When Ca-doped tetragonal (P42/nmc) Hf₀.₅Zr₀.₅O₂ with Ca on 3.12% of cation sites and compensating vacancies on 1.56% of O sites (-1% biaxial strain relative to the polar phase's (111) plane, lowest-energy orientation for this phase, one Zr₁₆Hf₁₅CaO₆₃ SQS cell) is calculated with r2SCAN+rVV10 (remark: the tetragonal cell is distorted, and is tetragonal only on average), the mean Bader charge on Ca atoms is 1.59 e, the mean Bader charge on Hf atoms is 2.73 e, the mean Bader charge on Zr atoms is 2.69 e and the mean Bader charge on O atoms is -1.36 e. We ran r2SCAN+rVV10 on polar orthorhombic (Pca21) Hf0.5Zr0.5O2 with Ca on 6.25% of the cation sites and compensating vacancies on 3.12% of the O sites ((111) film at -2% biaxial strain, one quasi-random Hf15Zr15Ca2O62 cell) and found that its mean Bader charge on Ca atoms is 1.58 e, its mean Bader charge on Hf atoms is 2.72 e, its mean Bader charge on Zr atoms is 2.68 e and its mean Bader charge on O atoms is -1.36 e. When antipolar orthorhombic (Pbca) ZrO2 with Ca on 3.12% of the cation sites and compensating vacancies on 1.56% of the O sites (clamped to the polar phase's (111) plane at +1% biaxial strain, in its own lowest orientation, one quasi-random Zr31CaO63 cell) is calculated with r2SCAN+rVV10, the mean Bader charge on Ca atoms is 1.59 e, the mean Bader charge on Zr atoms is 2.69 e and the mean Bader charge on O atoms is -1.35 e. When monoclinic (P21/c) ZrO2 with Ca on 6.25% of the cation sites and compensating vacancies on 3.12% of the O sites (clamped to the polar phase's (001) plane at -2% biaxial strain, in its own lowest orientation, one quasi-random Zr30Ca2O62 cell) is calculated with r2SCAN+rVV10 (remark: the monoclinic phase is strongly distorted), the mean Bader charge on Ca atoms is 1.56 e, the mean Bader charge on Zr atoms is 2.67 e and the mean Bader charge on O atoms is -1.34 e.